Simulation summary

Within HSE12, Mg2SnSiAs4 (I-4) is found to have an electron effective mass of 0.15 mₑ.

Cs2ZnSnTe2Se2 (C2) was studied in LDA, where its electron effective mass equals 0.38 mₑ.

Within mTASK, BeCdSSe (P3m1) is found to have an electron effective mass of 0.25 mₑ.

GaAlS3 (Pnma) was studied in PBEsol, where its electron effective mass equals 0.52 mₑ.

Within PBEsol, K4LiAg3Ti2S8 (P1) (remark: doubtful: the gap is so narrow that the bands may be inverted) is found to have an electron effective mass of 4.00 mₑ.

Within PBEsol, Rb2In2SeS3 (Pm) is found to have an electron effective mass of 0.18 mₑ.

Within HISS, HfVSn2O8 (Immm) is found to have an electron effective mass of 3.04 mₑ.

Within LDA, Bi5As3Se12 (Pm) is found to have an electron effective mass of 0.23 mₑ.

Within TASK, Na5AsO4Te (P4/nmm) is found to have an electron effective mass of 0.44 mₑ.

Within SOGGA, ZnN6 (C2) (remark: doubtful) is found to have an electron effective mass of 1.33 mₑ.

Within WC, Cd3Zn2Te5 (Cm) is found to have an electron effective mass of 0.07 mₑ.

CaSn3GeO9 (C2) was studied in r²SCAN, where its electron effective mass equals 0.33 mₑ.

Within PBEsol, Ag2HfS2Te (C2/m) (remark: doubtful) is found to have an electron effective mass of 0.24 mₑ.

Within r²SCAN+D3(BJ), SrCa5Se6 (C2/m) (remark: doubtful) is found to have an electron effective mass of 0.39 mₑ.

Within HSE06+D3, an isolated sheet of CaOCl (C2/m) (1 layer) is found to have an electron effective mass of 0.80 mₑ.

Si2Sb2TeS5 (P1) was studied in rev-vdW-DF2 (remark: doubtful), where its electron effective mass equals 0.23 mₑ.